First-principles data

| crystal | space group | system | functional | remark | result | experiment |
|---|---|---|---|---|---|---|
| WIr2In | P4/mmm | - | hybrid DFT (HSE06) | - | min. optical phonon freq. at Γ (imag. as negative) 101.0 1/cm | - |
| Ca$_3$PBr$_3$ | Pm-3m, #221 | -1.5% [001] uniaxial strain, lateral dimensions fixed | DFT (r2SCAN) | - | min. optical phonon freq. at Γ (imag. as negative) 41.78 1/cm; mean high-frequency relative permittivity 4.496; polarization-averaged long-wavelength refractive index 2.120 | - |
| CdSnSb2 | I-42d | +1.2% biaxial strain in the (100) plane | DFT-PBEsol | - | min. optical phonon freq. at Γ (imag. as negative) 32.05 1/cm | - |
| Al$_3$InSb$_4$ | P3m1, #156 | - | DFT (LDA) | - | min. optical phonon freq. at Γ (imag. as negative) 33.09 1/cm | - |
| TaGe | I41md | - | SevenNet-l3i5 (machine-learned potential) | doubtful: it relaxed to a cell whose proportions differ from the given one's by over 8% | min. optical phonon freq. at Γ (imag. as negative) 104.3 1/cm | - |
| SrAu2Cd | R-3m | - | hybrid DFT (HSE06) | - | min. optical phonon freq. at Γ (imag. as negative) 54.19 1/cm | - |
| Zn$_7$Se$_4$S$_2$Te | Cm, #8 | - | DFT-PBEsol | - | min. optical phonon freq. at Γ (imag. as negative) 38.84 1/cm | - |
| rubidium sodium calcium fluoride (Rb<sub>2</sub>NaCaF<sub>6</sub>) | No. 225 | under 9 GPa | hybrid DFT (HSE06) | - | min. optical phonon freq. at Γ (imag. as negative) -51.57 1/cm | - |
| W$_2$TaB$_6$ | R-3m, #166 | uniaxial strain ε = -0.5% along [11-20] | PET-OMAD-S (machine-learned potential) | - | min. optical phonon freq. at Γ (imag. as negative) 95.42 1/cm | - |
| B$_4$P$_2$AsSb | Pmm2, #25 | - | DFT-PBEsol | - | min. optical phonon freq. at Γ (imag. as negative) 134.0 1/cm | - |
| calcium hexafluorozirconate | C2/m, #12 | - | DFT-PBEsol | - | min. optical phonon freq. at Γ (imag. as negative) 29.38 1/cm; mean high-frequency relative permittivity 1.987; polarization-averaged long-wavelength refractive index 1.410 | - |
| chalcopyrite copper indium sulfide | I-42d, #122 | - | DFT-PBEsol | - | min. optical phonon freq. at Γ (imag. as negative) 72.39 1/cm; lattice thermal conductivity at 300 K, averaged over x, y and z 11.52 W m-1 K-1; 300 K lattice thermal conductivity (LTC) transverse to the c axis 11.45 W m-1 K-1; c-axis κ$_{lat}$ at 300 K 11.65 W m-1 K-1; orientation-averaged phonon thermal conductivity at 300 K for isotopically pure material 11.58 W m-1 K-1 | thermal conductivity = 0.037 W/(cm K) (chalcopyrite) |
| rhombohedral Bi2Te3 | R-3m | -2.4% uniaxial strain along [1-100] | rVV10 | - | min. optical phonon freq. at Γ (imag. as negative) 37.84 1/cm | - |
| calcium fluoride | Pnma, #62 | - | DFT-PBEsol | - | min. optical phonon freq. at Γ (imag. as negative) 84.72 1/cm; lattice thermal conductivity at 300 K, averaged over x, y and z 2.438 W m-1 K-1; orientation-averaged phonon thermal conductivity at 300 K for isotopically pure material 2.441 W m-1 K-1 | CaF2 (cubic, Fm-3m): thermal conductivity = 10 W/(m K) |
| NiTeSe | Pmn21 | - | MACE-MPA-0 (machine-learned potential) | - | min. optical phonon freq. at Γ (imag. as negative) 60.67 1/cm | - |
| VNbN$_2$ | Pmc2$_1$, #26 | - | SevenNet-0 (machine-learned potential) | - | min. optical phonon freq. at Γ (imag. as negative) 87.61 1/cm | - |